Simulation summary

1. monoclinic zirconium oxide, F-Hf pair (F_i–Hf_Zr): DFT-HSE06 (remark: Hf_Zr–F_i(+1) can rearrange into a lower defect; Hf_Zr–F_i can rearrange into a lower defect; shallow levels aren't counted) upper limit of the stable charge-state range 1 e
2. beta-gallia (C2/m, no. 12), Zn-Be pair (Zn_Ga–Be_Ga): DFT-HSE06 (remark: the host may rearrange around Be_Ga–Zn_Ga(+2); shallow levels aren't counted) upper limit of the stable charge-state range 2 e